First-principles data

Formula & Space group & Theory & Remark & ΔEf [eV per atom] \\
\hline
Ti5Cr2C2N5 & R3m & r2SCAN meta-GGA & doubtful: it includes the strain energy of another functional's geometry & -1.37 \\
Rb2CuAuCl6 & I4/mmm & r2SCAN+D3(BJ) & - & -1.35 \\
Ta3VW2 & P4/mmm & PET-OMat-S (machine-learned potential) & - & -0.05 \\
Y3CuZn2 & P4/mmm & DFT (PBEsol) & - & -0.31 \\
TaRu5Si4 & P4/mmm & HSE06 hybrid DFT & doubtful: it includes the strain energy of another functional's geometry & -0.78 \\
CsNaMgO2 & C2/c & MACE-MPA-0 (machine-learned potential) & - & -1.83 \\
cubic spinel ZnGa2O4 & - & SevenNet-l3i5 (machine-learned potential) & - & -1.78 \\
Sc5BiSb3Te & Cm & r2SCAN meta-GGA & - & -1.13 \\
In4Al2P3As3 & R3 & PBEsol+D3(BJ) & doubtful: it includes the strain energy of another functional's geometry & -0.21 \\
BaMgF4 & Cmc21 & BEEF-vdW & doubtful: it includes the strain energy of another functional's geometry & -3.88 \\
HfNiGe & Pnma & r2SCAN meta-GGA & - & -0.76 \\
Ta5VRhNi & Pmm2 & LAK & doubtful: it includes the strain energy of another functional's geometry & -0.16 \\